Relaxed structures from a DFT study of interstitial Ni at the Ga core of the 90° Shockley partial in GaAs (F-43m)

They can include metastable forms and reference structures, such as a clean host or a free molecule. Learned potentials proposed many of the starting structures, and made any amorphous part.

The defect in the dipole's cell (As288Ga288Ni, charge +2), relaxed in r2SCAN:
577
Lattice="19.6274 -19.6999 0.0151 21.968 19.6999 -0.0305 0 0 16.0337" pbc="T T T"
As 20.433 -16.818 0.012
Ga 22.713 -15.97 0.008
As 15.682 -13.539 0.01
As 22.616 -13.52 0.008
Ga 18 -12.712 0.011
As 10.986 -10.26 0.021
As 17.973 -10.253 0.005
Ga 20.289 -9.431 0.003
Ga 29.512 -6.194 0.012
Ga 8.677 -6.059 0.02
As 29.57 -3.738 0.005
As 8.674 -3.52 0.013
Ga 3.84 -2.867 0.011
Ga 1.112 0.428 0.026
Ga 7.719 0.715 0.026
As 35.447 2.822 0.001
As 7.546 3.089 -0.008
Ga 37.758 3.706 -0.013
As 16.662 6.126 -0.008
As 30.601 6.103 0.027
As 23.583 6.173 -0.01
Ga 32.939 6.949 -0.002
Ga 18.97 6.958 -0.012
Ga 25.919 6.991 -0.004
As 12.137 9.415 -0.016
As 19.013 9.412 -0.005
As 25.969 9.46 -0.005
Ga 14.435 10.205 0.019
Ga 21.315 10.252 -0.012
Ga 28.302 10.291 0.007
As 21.291 12.712 -0.014
As 28.308 12.778 -0.008
Ga 16.698 13.461 -0.014
Ga 23.597 13.54 -0.014
As 23.499 16 -0.023
Ga 18.861 16.795 -0.023
As 3.475 -0.413 0.07
Ga 30.585 3.617 0.08
As 14.413 12.643 0.063
Ga 31.882 -3.016 0.211
As 32.438 -0.626 0.722
Ni 9.229 -0.778 0.89
As 34.732 -0.62 1.737
As 12.289 -3.651 1.936
As 28.793 -0.472 1.94
Ga 24.32 0.432 1.921
Ga 10.716 0.655 1.903
As 16.986 -16.82 2.01
Ga 19.285 -15.98 2.017
As 19.17 -13.531 2.012
As 26.028 -13.439 2.011
Ga 14.473 -12.757 2.016
Ga 21.469 -12.704 2.014
As 14.473 -10.277 2.011
As 21.44 -10.252 2.005
As 28.306 -10.23 1.989
Ga 30.621 -9.497 1.997
Ga 9.819 -9.404 2.026
Ga 16.805 -9.445 2.012
Ga 23.738 -9.417 2.007
As 30.614 -7.073 2.002
As 16.851 -6.976 2.013
As 23.773 -6.968 1.999
As 9.845 -6.904 2.028
Ga 19.185 -6.157 2.004
Ga 26.078 -6.162 1.995
Ga 12.204 -6.122 1.974
As 5.082 -3.651 2.015
As 19.311 -3.696 2.004
As 26.172 -3.708 1.989
Ga 35.116 -3.039 2.003
Ga 14.683 -2.863 1.98
Ga 21.647 -2.857 1.99
Ga 28.477 -2.928 2.005
As 14.995 -0.413 1.958
As 21.96 -0.409 1.97
Ga 17.364 0.409 1.962
Ga 39.282 0.43 1.97
Ga 4.676 0.465 2.027
As 4.23 2.898 2.005
As 17.666 2.854 1.984
As 24.627 2.877 1.976
As 10.855 3.047 1.975
Ga 34.155 3.568 2.005
Ga 19.991 3.693 1.981
Ga 27.004 3.673 1.989
Ga 6.445 3.844 2.041
Ga 13.185 3.754 1.988
As 20.111 6.147 1.991
As 27.085 6.142 1.994
As 34.102 6.068 1.993
As 13.241 6.188 1.991
Ga 29.434 6.941 2.036
Ga 8.694 7.047 1.958
Ga 15.551 6.958 1.999
Ga 22.427 6.987 1.991
As 15.574 9.398 2.016
As 22.477 9.447 1.994
As 29.466 9.431 2.012
Ga 17.868 10.226 1.999
Ga 24.796 10.277 1.995
As 17.839 12.677 2
As 24.786 12.742 1.991
Ga 20.125 13.517 1.991
Ga 27.109 13.579 1.996
As 20.022 15.972 1.979
Ga 22.303 16.812 1.978
As 21.976 19.269 1.984
Ga 32.9 -6.301 2.109
Ga 7.429 -2.818 2.078
As 31.707 2.772 2.133
As 32.864 -3.872 2.235
As 7.239 -0.351 2.277
Ga 31.037 0.397 2.448
As 11.708 -0.406 3.852
As 38.089 -0.435 3.911
Ga 27.645 0.408 3.893
Ga 35.701 0.412 3.875
As 20.439 -16.824 4.017
Ga 22.719 -15.983 4.041
As 15.678 -13.551 4.015
As 22.615 -13.534 4.018
Ga 17.998 -12.722 4.015
Ga 24.891 -12.681 4.035
As 10.984 -10.27 4.026
As 17.976 -10.264 4.01
As 24.861 -10.245 4.015
Ga 27.158 -9.457 4
Ga 13.314 -9.419 4.014
Ga 20.291 -9.438 4.009
As 20.334 -6.982 4.002
As 27.163 -7.029 4
As 13.345 -6.936 4.006
Ga 29.475 -6.328 4.005
Ga 15.694 -6.128 4.013
Ga 22.645 -6.146 4.001
Ga 8.68 -6.044 4.046
As 29.468 -3.914 3.993
As 36.25 -3.772 4.025
As 15.793 -3.656 4.023
As 22.765 -3.692 3.991
Ga 3.826 -2.877 4.011
Ga 18.165 -2.857 4.002
Ga 25.079 -2.869 3.988
Ga 11.16 -2.821 3.959
As 3.512 -0.415 3.998
As 18.436 -0.406 4.008
As 25.343 -0.417 3.959
Ga 1.162 0.428 3.978
Ga 14.021 0.429 4.025
Ga 20.816 0.424 3.979
As 28.144 2.831 4.016
As 14.266 2.877 3.978
As 21.126 2.87 3.982
As 35.418 2.853 3.992
As 7.542 3.025 4.035
Ga 16.574 3.689 3.994
Ga 23.468 3.703 3.98
Ga 37.756 3.693 3.977
Ga 9.79 3.898 4.025
As 16.671 6.139 4.003
As 23.585 6.163 3.99
As 9.823 6.302 3.974
Ga 32.939 6.936 4.006
Ga 12.136 7.019 3.999
Ga 18.976 6.962 3.996
Ga 25.919 6.984 3.994
As 12.135 9.445 4.001
As 19.015 9.413 3.999
As 25.969 9.455 3.996
Ga 14.445 10.193 4.03
Ga 21.315 10.252 3.998
Ga 28.301 10.29 4.009
As 21.288 12.709 3.994
As 28.311 12.776 4.002
Ga 16.699 13.478 4.011
Ga 23.591 13.536 3.991
As 23.49 15.993 3.98
Ga 18.865 16.814 3.975
As 8.704 -3.535 4.07
Ga 30.567 3.609 4.127
As 30.594 6.096 4.069
As 14.432 12.621 4.071
Ga 31.678 -3.042 4.238
Ga 8.095 0.665 4.426
As 31.157 -0.638 4.766
Ga 10.298 0.634 5.514
As 28.852 -0.618 5.752
As 34.785 -0.484 5.921
Ga 39.272 0.416 5.918
As 10.931 2.968 5.946
As 16.962 -16.832 6.013
Ga 19.269 -15.999 6.022
As 19.161 -13.545 6.02
As 26.031 -13.48 6.043
Ga 14.51 -12.718 6.02
Ga 21.462 -12.717 6.024
As 14.493 -10.253 6.011
As 21.433 -10.263 6.015
As 28.303 -10.226 6.011
Ga 30.615 -9.478 6.025
Ga 9.82 -9.414 6.035
Ga 16.82 -9.433 6.011
Ga 23.729 -9.425 6.016
As 16.865 -6.973 6.002
As 23.759 -6.979 6.008
As 30.612 -7.05 6.031
As 9.837 -6.923 6.044
Ga 19.195 -6.152 6.002
Ga 26.064 -6.19 6.006
Ga 12.183 -6.085 6.02
As 5.009 -3.706 6.021
As 19.323 -3.695 5.991
As 26.133 -3.746 6.002
As 12.239 -3.595 6.029
Ga 28.433 -3.022 5.978
Ga 21.655 -2.856 5.993
Ga 35.092 -2.948 6.012
Ga 7.307 -2.824 6.046
Ga 14.646 -2.798 6.043
As 21.953 -0.408 5.977
Ga 17.309 0.418 6.042
Ga 24.283 0.443 5.973
As 4.218 2.885 6.031
As 17.684 2.861 5.999
As 24.604 2.886 5.993
Ga 13.222 3.745 5.995
Ga 20.004 3.69 5.99
Ga 26.966 3.698 5.991
Ga 34.234 3.684 6.035
As 20.117 6.147 5.999
As 34.154 6.147 6.009
As 13.256 6.182 5.991
As 27.07 6.158 6.006
Ga 8.687 7.048 5.996
Ga 15.558 6.968 6.013
Ga 22.43 6.977 5.996
Ga 29.416 6.965 6.045
As 15.581 9.406 6.032
As 22.471 9.434 6
As 29.457 9.443 6.021
Ga 17.877 10.224 6.005
Ga 24.786 10.254 6.001
As 17.852 12.669 6.003
As 24.759 12.714 5.997
Ga 20.131 13.53 5.996
Ga 27.073 13.537 6
As 20.027 15.988 5.983
Ga 22.311 16.825 5.984
As 22.011 19.286 5.954
Ga 32.909 -6.29 6.086
As 6.742 -0.412 6.148
Ga 4.472 0.427 6.07
As 31.906 2.822 6.147
Ga 6.467 3.784 6.06
As 32.878 -3.857 6.166
As 14.911 -0.342 6.158
Ga 32.557 0.441 6.455
As 10.165 -0.407 7.738
Ga 10.826 -2.8 7.934
As 25.494 -0.411 7.917
Ga 27.892 0.422 7.885
Ga 35.944 0.386 7.874
As 20.423 -16.826 8.032
Ga 22.704 -15.985 8.038
As 15.683 -13.546 8.025
As 22.616 -13.53 8.029
Ga 18 -12.717 8.024
Ga 24.892 -12.661 8.031
As 10.984 -10.264 8.042
As 17.975 -10.259 8.016
As 24.876 -10.219 8.02
Ga 13.319 -9.436 8.016
Ga 20.29 -9.431 8.016
Ga 27.176 -9.41 8.012
As 13.367 -6.962 7.996
As 20.334 -6.973 8.009
As 27.204 -6.968 8.014
Ga 15.713 -6.153 8.006
Ga 29.514 -6.194 8.028
Ga 8.6 -6.131 8.043
Ga 22.645 -6.137 8.009
As 36.244 -3.795 8
As 15.842 -3.695 7.993
As 22.77 -3.679 8
As 29.572 -3.737 8.021
Ga 3.816 -2.867 8.036
Ga 18.199 -2.871 7.999
Ga 25.089 -2.852 7.998
As 18.531 -0.426 7.981
As 38.246 -0.439 7.958
Ga 1.111 0.418 8.043
Ga 20.85 0.427 7.976
As 35.445 2.819 8.016
As 7.623 2.888 8.019
As 21.133 2.874 7.998
As 28.177 2.86 7.974
As 14.359 3.003 8.006
Ga 23.465 3.711 7.999
Ga 37.757 3.699 8.002
Ga 9.857 3.802 7.963
Ga 16.641 3.757 8.005
As 30.598 6.102 8.044
As 9.832 6.229 7.977
As 16.711 6.189 8.014
As 23.577 6.165 8.006
Ga 32.938 6.947 8.016
Ga 12.134 6.996 7.994
Ga 19.006 6.995 8.006
Ga 25.909 6.975 8.013
As 12.137 9.421 8.001
As 19.028 9.439 8.013
As 25.948 9.435 8.012
Ga 14.437 10.21 8.037
Ga 21.326 10.265 8.005
Ga 28.274 10.253 8.026
As 21.29 12.719 8.003
As 28.252 12.719 8.013
Ga 16.701 13.464 8.002
Ga 23.593 13.541 8.003
As 23.484 15.996 7.996
Ga 18.867 16.797 7.992
As 8.514 -3.671 8.053
As 3.453 -0.416 8.104
Ga 7.883 0.407 8.133
Ga 30.582 3.617 8.096
As 14.415 12.647 8.079
Ga 31.884 -3.016 8.227
Ga 13.873 0.622 8.249
As 32.441 -0.626 8.738
Ga 11.648 0.626 9.336
As 34.737 -0.62 9.753
As 12.259 -3.584 9.873
Ga 24.327 0.434 9.934
As 10.966 2.944 9.932
As 16.978 -16.823 10.028
Ga 19.275 -15.983 10.032
As 19.165 -13.533 10.028
As 26.039 -13.495 10.014
Ga 14.474 -12.764 10.028
Ga 21.464 -12.703 10.025
As 14.477 -10.286 10.019
As 21.438 -10.25 10.02
As 28.303 -10.236 10.006
Ga 16.809 -9.451 10.021
Ga 30.617 -9.497 10.014
Ga 9.821 -9.4 10.049
Ga 23.734 -9.409 10.018
As 30.613 -7.073 10.019
As 16.859 -6.985 10.014
As 23.77 -6.961 10.014
As 9.839 -6.905 10.038
Ga 19.19 -6.158 10.014
Ga 26.076 -6.156 10.013
Ga 12.19 -6.071 9.962
As 5.037 -3.671 10.045
As 19.323 -3.698 10.008
As 26.169 -3.702 10.006
Ga 35.119 -3.039 10.02
Ga 21.655 -2.852 10.002
Ga 28.476 -2.927 10.021
Ga 14.699 -2.823 9.974
As 28.788 -0.47 9.954
As 15.222 -0.41 10.008
As 21.974 -0.405 9.975
Ga 17.507 0.414 10.011
Ga 39.28 0.427 9.989
As 4.229 2.88 10.021
As 17.713 2.869 10.007
As 24.627 2.88 9.995
Ga 34.154 3.566 10.022
Ga 20.017 3.703 10.008
Ga 27.003 3.673 10.007
Ga 6.478 3.764 9.986
Ga 13.209 3.832 9.98
As 27.084 6.141 10.012
As 34.101 6.065 10.011
As 13.271 6.246 10.012
As 20.127 6.156 10.01
Ga 8.689 7.038 9.967
Ga 15.577 6.991 10.018
Ga 22.436 6.99 10.012
As 15.587 9.423 10.036
As 22.476 9.447 10.012
As 29.466 9.428 10.03
Ga 17.879 10.243 10.019
Ga 24.791 10.27 10.015
As 17.843 12.689 10.019
As 24.77 12.732 10.011
Ga 20.129 13.523 10.011
Ga 27.087 13.565 10.019
As 20.02 15.976 10
Ga 22.3 16.814 10.001
As 21.969 19.27 10.006
Ga 32.9 -6.301 10.127
Ga 7.352 -2.794 10.094
Ga 4.644 0.436 10.094
As 31.705 2.772 10.149
Ga 29.434 6.94 10.055
As 32.865 -3.871 10.252
As 7.025 -0.341 10.271
Ga 31.035 0.397 10.462
As 11.781 -0.366 11.639
Ga 11.208 -2.759 11.926
As 38.086 -0.434 11.932
Ga 27.643 0.409 11.912
Ga 35.699 0.411 11.893
Ga 9.838 3.84 11.936
As 20.43 -16.822 12.034
Ga 22.709 -15.977 12.028
As 15.677 -13.551 12.031
As 22.609 -13.53 12.029
Ga 17.996 -12.721 12.03
Ga 24.888 -12.682 12.01
As 10.986 -10.269 12.044
As 17.974 -10.264 12.026
As 24.859 -10.245 12.017
Ga 27.157 -9.457 12.012
Ga 13.317 -9.422 12.012
Ga 20.29 -9.436 12.023
As 20.333 -6.98 12.018
As 27.161 -7.027 12.017
As 13.353 -6.941 11.979
Ga 29.474 -6.327 12.023
Ga 15.705 -6.145 12.013
Ga 22.643 -6.142 12.017
Ga 8.685 -6.008 12.046
As 29.467 -3.914 12.01
As 36.249 -3.771 12.045
As 15.82 -3.682 11.997
As 22.763 -3.688 12.009
Ga 3.809 -2.876 12.041
Ga 18.189 -2.865 12.009
Ga 25.078 -2.864 12.007
As 3.453 -0.42 12.042
As 18.544 -0.421 12.042
As 25.34 -0.412 11.98
Ga 1.129 0.427 12.019
Ga 14.078 0.395 11.981
Ga 20.885 0.425 12.014
As 28.143 2.832 12.035
As 14.278 2.868 11.963
As 21.142 2.875 12.012
As 35.416 2.852 12.011
As 7.572 3.005 12.016
Ga 16.574 3.687 12
Ga 23.478 3.709 12.005
Ga 37.753 3.693 11.995
As 16.68 6.139 12.018
As 23.591 6.169 12.012
As 9.839 6.261 11.959
Ga 32.939 6.936 12.024
Ga 12.134 7.031 12.008
Ga 18.982 6.964 12.012
Ga 25.924 6.99 12.014
As 19.017 9.414 12.017
As 12.132 9.453 12.021
As 25.974 9.46 12.015
Ga 14.445 10.196 12.048
Ga 21.316 10.252 12.017
Ga 28.306 10.299 12.024
As 21.286 12.708 12.015
As 28.32 12.787 12.015
Ga 16.699 13.479 12.031
Ga 23.588 13.533 12.014
As 23.479 15.988 12.008
Ga 18.863 16.815 11.996
As 8.722 -3.49 12.053
Ga 30.567 3.609 12.146
As 30.594 6.096 12.087
As 14.431 12.623 12.091
Ga 31.677 -3.041 12.255
Ga 8.094 0.625 12.336
As 31.156 -0.637 12.781
Ga 10.37 0.631 13.336
As 28.851 -0.619 13.77
As 34.783 -0.484 13.94
Ga 39.257 0.418 13.947
As 10.907 2.964 13.926
Ga 13.196 3.736 13.95
As 16.961 -16.829 14.034
Ga 19.268 -15.993 14.037
As 19.158 -13.54 14.038
As 26.025 -13.442 14.029
Ga 14.51 -12.714 14.035
Ga 21.46 -12.711 14.034
As 21.43 -10.259 14.031
As 14.491 -10.248 14.022
As 28.308 -10.236 14.017
Ga 30.614 -9.476 14.043
Ga 9.822 -9.403 14.049
Ga 16.82 -9.434 14.028
Ga 23.728 -9.426 14.024
As 16.864 -6.975 14.018
As 23.758 -6.98 14.023
As 9.851 -6.903 14.041
Ga 19.195 -6.156 14.022
Ga 26.063 -6.19 14.022
Ga 12.212 -6.123 13.999
As 5.05 -3.681 14.037
As 12.3 -3.654 13.963
As 19.324 -3.7 14.013
As 26.131 -3.746 14.019
Ga 28.432 -3.023 13.995
Ga 14.688 -2.869 14.018
Ga 21.658 -2.858 14.017
Ga 35.089 -2.947 14.031
As 21.974 -0.411 14.025
Ga 17.386 0.411 14.037
Ga 24.298 0.445 14.008
As 4.213 2.901 14.024
As 17.671 2.856 14.013
As 24.612 2.888 14.017
Ga 19.998 3.692 14.014
Ga 26.971 3.702 14.013
Ga 6.442 3.837 13.981
As 20.115 6.147 14.018
As 34.155 6.147 14.026
As 13.25 6.174 13.997
As 27.075 6.163 14.026
Ga 8.698 7.033 13.975
Ga 15.552 6.959 14.021
Ga 22.432 6.981 14.016
As 15.578 9.398 14.049
As 22.476 9.439 14.019
As 29.462 9.451 14.036
Ga 17.873 10.218 14.022
Ga 24.795 10.265 14.02
As 17.85 12.663 14.023
As 24.776 12.727 14.016
Ga 20.128 13.526 14.016
Ga 27.095 13.558 14.015
As 20.022 15.985 14.005
Ga 22.304 16.824 14.008
As 21.989 19.285 13.989
As 30.611 -7.048 14.05
Ga 32.908 -6.289 14.104
Ga 7.366 -2.798 14.051
As 6.779 -0.375 14.132
As 15.014 -0.42 14.06
Ga 4.47 0.448 14.066
Ga 34.234 3.685 14.052
Ga 29.42 6.971 14.064
As 32.876 -3.857 14.184
As 31.907 2.822 14.165
Ga 32.555 0.441 14.472
As 11.227 -0.356 15.626
As 25.502 -0.415 15.946
Ga 27.898 0.421 15.906
Ga 35.937 0.388 15.895
Ga 9.847 3.826 15.937
Ga 24.889 -12.649 16.036
As 24.876 -10.212 16.032
Ga 13.324 -9.438 16.033
Ga 27.181 -9.417 16.02
As 13.368 -6.967 16.011
As 20.33 -6.974 16.032
As 27.205 -6.974 16.027
Ga 15.716 -6.162 16.028
Ga 22.645 -6.144 16.029
As 36.24 -3.798 16.017
As 15.839 -3.704 16.02
As 22.768 -3.686 16.024
Ga 18.196 -2.881 16.021
Ga 25.088 -2.855 16.019
Ga 11.121 -2.807 15.956
As 18.508 -0.433 16.022
As 38.235 -0.441 15.983
Ga 20.839 0.425 16.012
Ga 13.82 0.463 16.008
As 14.211 2.892 15.996
As 21.128 2.872 16.018
As 28.181 2.859 15.993
Ga 16.553 3.674 16.016
Ga 23.466 3.717 16.018
As 9.829 6.247 15.983
Ga 12.138 6.988 16.003
